Calculated properties

r²SCAN run on RuNb₃S₆ (P6₃22, no. 182), (0001) facet, outermost layer half a layer of Ru, subsurface 3 S finished: work function φ = 4.6 eV
r²SCAN with HSE06 band edges run on CaGeO₃ perovskite (Pnma, no. 62), Hᵢ, in the growth that favours it most finished: defect formation energy at mid-gap = 0.56 eV
r²SCAN run on Ni3Sb (Pmmn), (010) surface, ending in 2 Ni over NiSb and, on the other side, ending in NiSb over 2 Ni finished: γ_avg = 1.65 J/m2, mean tensile surface stress averaged over in-plane directions = 1.7 N/m
HSE06 run on Sr7GeN6 (Pbcn), interstitial H (remark: further charges may be stable) finished: ε(−1/+1) − Ev = 2.06 eV, Ec − ε(−1/+1) = 0.10 eV